| crystal | space group | case | functional | remark | result |
|---|---|---|---|---|---|
| GeS2 in the amorphous state | - | one H2 molecule | transition-state theory on rev-vdW-DF2 on r2SCAN+rVV10 geometries | not checked against measurements; a learned potential made the glass; uncertain by an order of magnitude or more; a real film may be far more permeable; in some cells the top is approximate, as no saddle converged, or one of the path's saddles is unconfirmed, so the barrier may be too low | log10 of the permeation coefficient in mol/(m·s·Pa) (low-pressure limit, 25 °C, median of 5 cells) -16.7; log10 of the permeation coefficient in mol/(m·s·Pa) (low-pressure limit, 200 °C, median of 5 cells) -15.2; log10 of the permeation coefficient in mol/(m·s·Pa) (low-pressure limit, 400 °C, median of 5 cells) -14.5 |
| Ti5Si3 | P63/mcm | Li on Ti's site, the lowest of the inequivalent sites | DFT-r2SCAN | not checked against measurements | defect formation energy of dissolved Li, chemical potentials fixed by bulk Li and bulk Ti 1.54 eV |
| gas-phase dissociative ionization e⁻ + AuMe3(PMe3) → AuMe3⁺ + PMe3 + 2 e⁻ | - | - | ωB97M-V//ωB97X-D3(BJ) | not checked against measurements | reaction threshold energy from thermochemistry at 0 K 10.02 eV |
| pristine p(2×2) Si(100) with tilted dimers versus an amorphous Al2O3 surface with a coverage of 7.2 OH per nm² | - | initial uptake of Si2H6 with no inhibitor, precursor at 10 Pa | transition-state theory on rev-vdW-DF2//r2SCAN+rVV10 (no better than guessing on published processes) | this method missed its lab check on sticking probabilities; first steps on ideal surfaces, not a film's selectivity; one patch of a glass that a learned potential made; the slab has a lower form; this approach missed its lab check on selectivity | rate of uptake on bare silicon normalised to that on Al2O3 (log10 of the ratio, 400 °C) 5.8 |
| gas-phase reaction SiMe(OMe)3 + H2O → Si(OH)(OMe)3 + CH4 | - | - | PBE0-D3(BJ) | - | absolute wavenumber of the transition state's imaginary normal mode 1217 cm⁻¹; r‡(O···H), breaking 1.245 Å; r‡(Si···C), breaking 2.164 Å; forming C-H bond length in the transition state 1.349 Å; forming Si-O bond length in the transition state 1.868 Å |
| dissociation of an isolated VH3 molecule into VH2 and H⁻ upon capture of a free electron | - | - | PBE0-D3(BJ)//ωB97X-D3(BJ) | not checked against measurements | reaction threshold energy from thermochemistry at 0 K 1.54 eV |
| the gas-phase reaction HfF3Cl → HfF3 + Cl | - | - | a collision-limit estimate on PBE0-D3(BJ) | not checked against measurements | log10 k∞ (s⁻¹), upper bound, 200 °C -38.9; log10 k∞ (s⁻¹), upper bound, 300 °C -29.2; log10 k∞ (s⁻¹), upper bound, 400 °C -22.4 |
| single Co atom adsorbed on the Cu(100) surface at a biaxial tensile strain of 3% | - | - | r2SCAN+rVV10 | - | shortest distance to an Cu atom at the most stable adsorption site 2.39 Å; adatom height at the lowest-energy site, relative to the outermost atom of the clean surface 1.48 Å; Bader charge q in the most favorable site 0.14 e; abs(ms) of the adatom from Hirshfeld partitioning, lowest-energy adsorption site 2.10 μ_B |
| the reaction tmeda* → CH3N(CH2)CH2CH2N(CH3)CH3* + H* on Ni/Si-terminated NiSi(111) | - | tmeda: tetramethylethylenediamine | harmonic transition-state theory on rev-vdW-DF2 | this method missed its lab check on barriers | log10 of the forward rate coefficient in s⁻¹ at 200 °C 0.1; log10 of the forward rate coefficient in s⁻¹ at 300 °C 2.5; log10 of the forward rate coefficient in s⁻¹ at 400 °C 4.3; log10 kb (s⁻¹ per site, unit coverages) at 300 °C -1.0; log10 of the reactive sticking coefficient at 300 °C -2.6 |
| monoclinic Ga2O3 | - | lithium atom occupying a gallium lattice site, tetrahedral Ga site, charge -2, no free-carrier scattering, 1e20 defects/cm³, 300 K, relaxation-time approximation | r2SCAN + T-matrix and Boltzmann transport | this method missed its lab check on dopants that give free carriers; the defect's scattering is probably a little low; the change in the bonds probably reaches beyond the atoms calculated | frequency below which phonons contribute 50% of κL 2.1 THz; phonon mean free path ℓ at which the normalised accumulated κ is 50% 84 nm |
| HfZrO4 | P21 | Cr on Hf's site, an ordered alloy, in the growth that favours it most, with chemical potentials relative to the elements of -4.49 eV for Cr and -9.21 eV for Hf | r2SCAN with HSE06 band edges | not converged with the cell's size; not checked against measurements | defect formation energy at the valence band maximum (q = -4) 19.33 eV |
| the gas-phase dissociation CH3Cl → CH2Cl + H | - | - | ωB97M-V//ωB97X-D3(BJ) | not checked against measurements | dissociation energy at 0 K 4.19 eV |
| SiO2(101) surface (α-cristobalite) bearing 4.9 OH/nm² as single silanols | - | reaction La-O-H* + HfCl4 → La-O-HfCl3* + HCl (next cycle's ligand exchange; following O-H* + LaCp3 → O-La(C5H5)2* + CpH and then O-La(C5H5)2* + H2O → O-La(C5H5)(OH)* + CpH and then O-La(C5H5)(OH)* + H2O → O-La(OH)2* + CpH; the grafted La is bonded to two O and two OH of the surface), 1.63 nm² cell | r2SCAN+rVV10 | other bonds change too; the reference surface relaxed to a lower form | TS distance between the H and Cl atoms that become bonded 1.33 Å; TS distance between the Hf and O atoms that become bonded 1.86 Å; transition-state interatomic distance of the O–H bond broken in the reaction 1.79 Å; transition-state interatomic distance of the Hf–Cl bond broken in the reaction 2.96 Å; lower bound on the imaginary mode frequency at the first-order saddle point 90 cm⁻¹ |
| the reaction CHCC* → CH* + C2* on Al/Ir-terminated IrAl(110) | - | - | harmonic transition-state theory on optB88-vdW//rev-vdW-DF2 | the same calculation in rev-vdW-DF2 missed its lab check on barriers | log10 of the forward rate coefficient in s⁻¹ at 200 °C 3.1; log10 of the forward rate coefficient in s⁻¹ at 300 °C 4.8; log10 of the forward rate coefficient in s⁻¹ at 400 °C 6.0; log10 kb (s⁻¹ per site, unit coverages) at 300 °C 2.8 |
| Lu-doped layered hexagonal Al0.83Sc0.17N (8.33% of cation sites, layers held flat) | - | stress-free, one quasi-random Al36Sc8Lu4N48 cell | DFT-r2SCAN | not checked against measurements | energy referenced to the wurtzite polymorph 148.2 meV per formula unit |
| AlN(10-10) with 1 ML NH2 atop surface Al and 1 ML H atop surface N (one per site) | - | band of the symmetric C-H stretch of CH3 bonded to N (5 modes per cell) at the reacting site after the step N-H* + Hf(NMe2)4 → N-Hf(NMe2)3* + HNMe2, 0.9 nm² cell | r2SCAN+rVV10 | not checked against measurements; noisy force constants; the product may have lower forms | absolute IR intensity A per cell (E-field perpendicular to the surface) 78 km/mol |
| baddeleyite (ZrO2) | - | lead atom occupying a zirconium lattice site, charge -2, atom: Zr with 7 O at 1.96 to 2.28 Å, 4.0 Å from the defect | DFT-r2SCAN | - | Zr Bader charge q (ground state) 2.62 e; change in Zr Bader charge relative to the perfect crystal -0.04 e |
| Au on N's site in free-standing monolayer h-BN | - | - | r2SCAN+rVV10 | the conduction band edge is a weakly bound state; such values missed their lab check | (+2/+1) level's depth below the conduction band minimum 6.60 eV; (+1/0) level's depth below the conduction band minimum 4.09 eV; (0/-1) level's depth below the conduction band minimum 0.60 eV |
| InGaZnO4 | #10 | lithium–nitrogen defect pair (Li_Zn–N_O), with its cations ordered, in its lowest form at each charge | DFT-r2SCAN | its two charges lie on unlike sites or axes; not checked against measurements | (+3/-1) level relative to the valence band maximum 0.26 eV; pressure coefficient of the energy separation from the VBM up to the (+3/-1) level -25 meV/GPa; pressure coefficient of the (+3/-1) transition level relative to the conduction band, as depth below the CBM 45 meV/GPa |
| wurtzite CoO(0001) with 5.7 bridging OH per nm² (a model of cobalt's native oxide), carrying the product of MoCl5 → MoCl4* + Cl* | - | reaction MoCl4* + H2 → MoHCl3* + HCl, 1.40 nm² cell, gas at 10 Pa | transition-state theory on rev-vdW-DF2//r2SCAN+rVV10 | not checked against measurements; a lower path may exist; a spin crossing wasn't calculated; other bonds change too; the precursor's own reaction is doubtful; this method nearly closes the oxide's gap | log10(k_rev/s⁻¹) at 250 °C 9.0 |
| β-Si3N4(0001) surface with 6.0 NH2 and 6.0 NH groups per nm² | - | Si atom (in SiH2; bonded to 2 H, and to 2 N of the surface) of the adsorbed product of the step N-H* + N-SiH3* → (N)2SiH2* + H2 (earlier: SiH3(NiPr2) binds at N-H and loses NiPr2 as HNiPr2), coverage 0.67 per nm² | r2SCAN on r2SCAN+rVV10 geometries | the product may have lower forms | ground-state q_Bader(Si) 2.86 e; atoms-in-molecules (AIM) charge on Si with the core vacancy present and its charge counted 2.42 e; adsorbate Bader electron gain in the core-hole state (overstates charge transfer) 0.66 |
| YCu2Si2 | #139 | averaged over orientations, single crystal with fully diffuse surfaces | PBEsol + a Boltzmann size-effect model | not checked against measurements; its bulk resistivity comes from a calculation that missed its lab check | 295 K resistivity of a 5 nm-thick film 23.2 μΩ cm; 295 K resistivity of a 10 nm-thick film 16.5 μΩ cm; 295 K resistivity of a 20 nm-thick film 12.9 μΩ cm; 295 K resistivity of a 50 nm-thick film 10.6 μΩ cm |
| (110)-stacked superlattice of perovskite-structured SrTiO3 and LaScO3 | - | 1 and 1 cation planes in turn, stress-free, space group P21, pseudocubic axes a ≤ b | DFT-PBEsol | not checked against measurements; omits the quantum motion that keeps real SrTiO3 non-polar | mean Ti polar displacement ⟨ua⟩ 0.000 Å; average polar displacement of Ti along b 0.000 Å; average polar displacement of Ti along c 0.123 Å |
| CH3NCNCH3 adsorbate on CoSi2(111), Si-terminated | - | - | optB88-vdW//rev-vdW-DF2 | the same calculation in rev-vdW-DF2 missed its lab check | adsorption energy, with more negative values meaning stronger binding -2.39 eV; reaction energy to form it from the gases CH4, NH3 and H2 2.82 eV |
| initially unpassivated, dimerized diamond (100) in the symmetric (2×1) structure, after adsorbing 15.8 hydrogen atoms per nm² | - | removal of one surface atom as CH(g), 1.01 nm² cell | r2SCAN+rVV10 | not checked against measurements; an upper bound; r2SCAN+rVV10's magnetism here may be an artefact | lowest removal energy found among the sites, with any ligands supplied by the surface 10.75 eV |
| overlayer of NH on Si-terminated TiSi(210) (b < c < a setting) | - | 0.97 nm² cell | rev-vdW-DF2 | - | Φ(θ = 1.0 nm⁻²) 4.30 eV; q_Bader per adsorbate (average, 1.0 nm⁻²) -1.32 e; Φ(θ = 4.1 nm⁻²) 3.48 eV; q_Bader per adsorbate (average, 4.1 nm⁻²) -1.33 e; Φ(θ = 6.2 nm⁻²) 3.10 eV; q_Bader per adsorbate (average, 6.2 nm⁻²) -1.35 e |
| indium-doped wurtzite Ga0.75Sc0.25N (12.5% of cation sites) | - | stress-free, one quasi-random Ga30Sc12In6N48 cell, single domain | r2SCAN+rVV10 | this method missed its lab check | piezoelectric charge constant d33 9.9 pm/V; piezoelectric charge constant d31 -4.1 pm/V; piezoelectric charge constant d15 -3.9 pm/V; film piezoelectric modulus d33,f under substrate clamping, along c 6.08 pm/V |
| t-HfO2 (110) slab in vacuum (P42/nmc, 6 cation layers) | - | indexed on a 3.6 × 3.6 × 5.2 Å cell, with 2 H2O taken up on each face per 26 Å² cell | r2SCAN+rVV10 | not checked against measurements; it may have no barrier to the lower form; only metastable | mean cation Bader charge QB in cation layer 1 from the surface, averaged over the upper and lower faces 2.70 e; mean cation Bader charge QB in cation layer 2 from the surface, averaged over the upper and lower faces 2.66 e; mean cation Bader charge QB in cation layer 3 from the surface, averaged over the upper and lower faces 2.67 e |
| MgH(NH2)⁻(g) → Mg(NH2)(g) + H⁻(g) | - | - | ωB97M-V//ωB97X-D3(BJ) | not checked against measurements; the ion is at best metastable | energy change on dissociation at 0 K 2.33 eV |
| aqueous half-reaction [Fe(CN)4(H2O)2]⁻ + e⁻ ⇌ [Fe(CN)4(H2O)2]²⁻ | - | ligand, in any protonation state: cyanide | r2SCAN-D4/SMD//B3LYP-D4 with 12 explicit outer waters | the method's mean absolute error on like measurements is 0.30 V; a species may have a lower form | standard reduction potential E° versus the standard hydrogen electrode 0.47 V |
| In2O3 in the amorphous state | - | O atom (neighbours In at 2.11 Å (which has 5 O), In at 2.11 Å (5 O), In at 2.15 Å (5 O), In at 2.30 Å (5 O)), defect-free, quenched sample 3 | r2SCAN ΔSCF | not checked against measurements; a learned potential made the glass | O 1s core-level shift (CLS) from the mean O binding energy in the pristine film 0.70 eV |
| an isolated pair of neutral Kr and Bi atoms | - | lowest electronic state found, classical scattering by the repulsive part of the potential, by centre-of-mass energy | scalar-relativistic ωB97M-V | not checked against measurements | MTCS at 100 eV 5.78 Å²; MTCS at 300 eV 3.60 Å²; MTCS at 1000 eV 2.02 Å²; MTCS at 3000 eV 1.10 Å² |